Computed values

PBEsol gives SnSi3 (Pmmn) (-1.5% uniaxial strain along [010]) a strain energy E_s of 2.073 meV/atom and an axial stress under uniaxial loading (tensile positive) of -1.886 GPa.

r²SCAN-L gives InAl3P2As2 (R3m) (+2% biaxial strain in the (0001) plane, other dimensions held) a strain energy E_s of 9.496 meV/atom and a mean in-plane normal stress in the tension-positive convention of 3.385 GPa.